{"formula": "low-density amorphous structure of InGaZnO₄ at 5.24 grams per cubic centimetre", "case": "In atom (neighbours O at 2.11, 2.13, 2.13, 2.16 and 2.21 Å; nearest metal Zn at 3.02 Å; 6.9 Å from the defect) at an O vacancy holding one H (charge 0; as H on metal; the missing O was bonded to 2 Ga and 1 Zn; nearest metals Ga at 1.8 Å, Ga at 1.8 Å, In at 3.0 Å, Zn at 3.1 Å and Zn at 4.0 Å)", "xc": "LAK on r2SCAN geometries", "remark": "not checked against measurements; a learned potential made the glass; the isotropic part lacks core polarization; this form is never the stable one in HSE06", "isotropic ¹¹⁵In HFCC [MHz]": 35.0, "weakest principal hyperfine coupling to the indium-115 nucleus [MHz]": 34.2, "middle eigenvalue of the In-115 hyperfine matrix (ordered by magnitude) [MHz]": 34.2, "¹¹⁵In hyperfine interaction along the principal axis of strongest coupling [MHz]": 36.7}